Na3Li3ZnGa2 intermetallic (space group Cm, #8) by PET-OMat-S (machine-learned potential) (remark: doubtful) → transverse elastic wave velocity in the polycrystal 1.593 km s⁻¹, θD from elastic constants 189.3 K
Ni2Cu5 intermetallic (space group C2/m, #12) by EAM (force field) → volume 11.7 Å3/atom
ScAlN2 (space group Pmmn) by DFT (LDA) (remark: doubtful) → relative permittivity εr (electronic contribution, averaged over directions) 8.126, orientationally averaged refractive index in the long-wavelength limit 2.851
GaAl2N3 (space group Cmc21) by MACE-MPA-0 (machine-learned potential) → volume 11.0 Å3/atom
ordered CdTe0.75Se0.25 (space group P-43m, #215) by HSEsol (remark: doubtful: it includes the strain energy of another functional's geometry) → energy relative to the composition-weighted average of CdTe and CdSe in their F-43m forms 11.14 meV atom⁻¹
ordered In0.8Ga0.2As0.4Sb0.6 (space group Cm, #8), lead incorporated on the indium sublattice (PbIn) (site 3 of 4), 1 in 12 by DFT (PBEsol) (remark: doubtful) → energy of substitution 0.76 eV
ordered In0.5Ga0.5ScO3 (space group Cm, #8) by MACE-MPA-0 (machine-learned potential) → highest Γ-point phonon frequency of the simulation cell 663.6 cm⁻¹
Sn4Si3Ge5 (space group Cm, #8) by PBE+D3(BJ) → density of states within about 0.4 eV of the Fermi energy 0.076 states/eV per atom, energy relative to the composition-weighted average of SnSi2 and SnGe2 in their Cm forms 6.910 meV atom⁻¹
Cu4Zn (space group I4/m), (110) surface, 12.3 Å film by RPBE → density of states within about 0.2 eV of the Fermi energy 0.316 states/eV per atom
TaWN2 (tantalum tungsten nitride) (space group P3m1, #156), (11-20) face, 9.2 Å film by DFT (PBEsol) → vacuum work function 3.66 eV
3C-aluminium nitride, indium incorporated on the aluminum sublattice (InAl), 1 in 27 by DFT (PBE) → energy of substitution 3.53 eV
ordered In0.25Ga0.5Al0.25P (space group P-4m2, #115), neutral antisite gallium on the indium sublattice (GaIn), 32-atom cell, from the pure elements by DFT (r2SCAN) (remark: doubtful: it includes the strain energy of another functional's geometry) → E_form -0.40 eV
HfZrCoNi3Si4 (space group P2, #3) by DFT (LDA) → net magnetic moment μ 0.07 Bohr magnetons per atom
CsCl-type AlPt, (110) face, 10.8 Å film by DFT (PBE) → vacuum work function 4.64 eV
titanium monosilicide, (100) slab, about 10 Å thick, with V for the outermost Si by vdW-DF2 → vacuum work function 3.30 eV
H-lanthanum orthoborate (space group P2_1/m, #11), (010) face, 5.1 Å film by hybrid DFT (HSE06) → calculated minimum direct band gap 5.300 eV